SiH3OH/Mo(110) by optB88-vdW//rev-vdW-DF2 (remark: the same calculation in rev-vdW-DF2 missed its lab check on binding energies; some starts fell apart, so it may be short-lived) -> Gibbs free energy change on adsorption (harmonic) at 200 °C and 10 Pa -1.17 eV, Gibbs free energy change on adsorption (harmonic) at 300 °C and 10 Pa -0.91 eV, Gibbs free energy change on adsorption (harmonic) at 400 °C and 10 Pa -0.65 eV
cod adsorbed on Rh(111), cod: 1,5-cyclooctadiene by r²SCAN+rVV10//rev-vdW-DF2 (remark: the same calculation in rev-vdW-DF2 missed its lab check on binding energies; the slab's lower magnetic state isn't used) -> Gibbs free energy change on adsorption (harmonic) at 200 °C and 10 Pa -1.21 eV, Gibbs free energy change on adsorption (harmonic) at 300 °C and 10 Pa -0.91 eV, Gibbs free energy change on adsorption (harmonic) at 400 °C and 10 Pa -0.61 eV
surface-bound SiHF3 on silicon-terminated tetragonal MoSi2(112) by rev-vdW-DF2 (remark: this method missed its lab check on binding energies) -> Gibbs free energy change on adsorption (harmonic) at 200 °C and 10 Pa 0.86 eV, Gibbs free energy change on adsorption (harmonic) at 300 °C and 10 Pa 1.08 eV, Gibbs free energy change on adsorption (harmonic) at 400 °C and 10 Pa 1.29 eV
CH3CH(CH3)NCCH2 on the Si-terminated (111) surface of NiSi2 by rev-vdW-DF2 (remark: this method missed its lab check on binding energies) -> Gibbs free energy change on adsorption (harmonic) at 200 °C and 10 Pa -0.72 eV, Gibbs free energy change on adsorption (harmonic) at 300 °C and 10 Pa -0.41 eV, Gibbs free energy change on adsorption (harmonic) at 400 °C and 10 Pa -0.11 eV
surface-bound WOCl2 on silicon-terminated tetragonal WSi2(112) by RPBE//rev-vdW-DF2 (remark: the same calculation in rev-vdW-DF2 missed its lab check on binding energies; may be bound too weakly, as this method favours another spin; some starts fell apart, so it may be short-lived) -> Gibbs free energy change on adsorption (harmonic) at 200 °C and 10 Pa -1.11 eV, Gibbs free energy change on adsorption (harmonic) at 300 °C and 10 Pa -0.81 eV, Gibbs free energy change on adsorption (harmonic) at 400 °C and 10 Pa -0.51 eV
CH3CH(CH3)CH3 adsorbed on Al/Co-terminated CoAl(110) by rev-vdW-DF2 (remark: this method missed its lab check on binding energies) -> Gibbs free energy change on adsorption (harmonic) at 200 °C and 10 Pa 0.64 eV, Gibbs free energy change on adsorption (harmonic) at 300 °C and 10 Pa 0.86 eV, Gibbs free energy change on adsorption (harmonic) at 400 °C and 10 Pa 1.09 eV
Ru(dmpd)2 adsorbed on Ru(10-15), dmpd: 2,4-dimethylpentadienyl by RPBE//rev-vdW-DF2 (remark: the same calculation in rev-vdW-DF2 missed its lab check on binding energies; some starts fell apart, so it may be short-lived) -> Gibbs free energy change on adsorption (harmonic) at 200 °C and 10 Pa -0.08 eV, Gibbs free energy change on adsorption (harmonic) at 300 °C and 10 Pa 0.21 eV, Gibbs free energy change on adsorption (harmonic) at 400 °C and 10 Pa 0.50 eV
surface-bound PtF2 on PtSi (011) in the b < a < c axis setting, Si-terminated by r²SCAN+rVV10//rev-vdW-DF2 (remark: the same calculation in rev-vdW-DF2 missed its lab check on binding energies; some starts fell apart, so it may be short-lived) -> Gibbs free energy change on adsorption (harmonic) at 200 °C and 10 Pa -2.43 eV, Gibbs free energy change on adsorption (harmonic) at 300 °C and 10 Pa -2.19 eV, Gibbs free energy change on adsorption (harmonic) at 400 °C and 10 Pa -1.96 eV
NH3 on the Si-terminated (10-12) surface of NbSi2 by optB88-vdW//rev-vdW-DF2 (remark: the same calculation in rev-vdW-DF2 missed its lab check on binding energies) -> Gibbs free energy change on adsorption (harmonic) at 200 °C and 10 Pa 0.30 eV, Gibbs free energy change on adsorption (harmonic) at 300 °C and 10 Pa 0.53 eV, Gibbs free energy change on adsorption (harmonic) at 400 °C and 10 Pa 0.75 eV
Ti(N(CH3)2)4 adsorbed on Si-terminated TiSi(210) (axes b < c < a) by rev-vdW-DF2 (remark: this method missed its lab check on binding energies; some starts fell apart, so it may be short-lived) -> Gibbs free energy change on adsorption (harmonic) at 200 °C and 10 Pa -0.07 eV, Gibbs free energy change on adsorption (harmonic) at 300 °C and 10 Pa 0.29 eV, Gibbs free energy change on adsorption (harmonic) at 400 °C and 10 Pa 0.65 eV
MoOBr2 adsorbed on Mo/N-terminated β-Mo2N(001) by r²SCAN+rVV10//rev-vdW-DF2 (remark: the same calculation in rev-vdW-DF2 missed its lab check on binding energies; some starts fell apart, so it may be short-lived) -> Gibbs free energy change on adsorption (harmonic) at 200 °C and 10 Pa -3.53 eV, Gibbs free energy change on adsorption (harmonic) at 300 °C and 10 Pa -3.23 eV, Gibbs free energy change on adsorption (harmonic) at 400 °C and 10 Pa -2.93 eV
SiCl3I on the Si-terminated (110) surface of Mo3Si by r²SCAN+rVV10//rev-vdW-DF2 (remark: the same calculation in rev-vdW-DF2 missed its lab check on binding energies; an adsorbed state has a lower form, perhaps behind a barrier) -> Gibbs free energy change on adsorption (harmonic) at 200 °C and 10 Pa 0.54 eV, Gibbs free energy change on adsorption (harmonic) at 300 °C and 10 Pa 0.79 eV, Gibbs free energy change on adsorption (harmonic) at 400 °C and 10 Pa 1.04 eV
CH3C(CH2)OH/Ir(211) by RPBE//rev-vdW-DF2 (remark: the same calculation in rev-vdW-DF2 missed its lab check on binding energies) -> Gibbs free energy change on adsorption (harmonic) at 200 °C and 10 Pa 0.35 eV, Gibbs free energy change on adsorption (harmonic) at 300 °C and 10 Pa 0.63 eV, Gibbs free energy change on adsorption (harmonic) at 400 °C and 10 Pa 0.91 eV
Cu(dmap)2 adsorbed on Al-terminated θ-CuAl2(001), dmap: 1-dimethylamino-2-propoxide by optB88-vdW//rev-vdW-DF2 (remark: the same calculation in rev-vdW-DF2 missed its lab check on binding energies) -> Gibbs free energy change on adsorption (harmonic) at 200 °C and 10 Pa -3.31 eV, Gibbs free energy change on adsorption (harmonic) at 300 °C and 10 Pa -3.00 eV, Gibbs free energy change on adsorption (harmonic) at 400 °C and 10 Pa -2.70 eV
CH3NH2 on Ru/Si-terminated RuSi(110) (CsCl prototype) by optB88-vdW//rev-vdW-DF2 (remark: the same calculation in rev-vdW-DF2 missed its lab check on binding energies) -> Gibbs free energy change on adsorption (harmonic) at 200 °C and 10 Pa 0.12 eV, Gibbs free energy change on adsorption (harmonic) at 300 °C and 10 Pa 0.37 eV, Gibbs free energy change on adsorption (harmonic) at 400 °C and 10 Pa 0.61 eV
Al(CH3CH(CH2)CH3)2(CH3O) adsorbed on Al-terminated Al3Ta(110) by RPBE//rev-vdW-DF2 (remark: the same calculation in rev-vdW-DF2 missed its lab check on binding energies; a bond is so stretched that an adsorbate may be little more than its pieces; some starts fell apart, so it may be short-lived) -> Gibbs free energy change on adsorption (harmonic) at 200 °C and 10 Pa 0.75 eV, Gibbs free energy change on adsorption (harmonic) at 300 °C and 10 Pa 1.06 eV, Gibbs free energy change on adsorption (harmonic) at 400 °C and 10 Pa 1.36 eV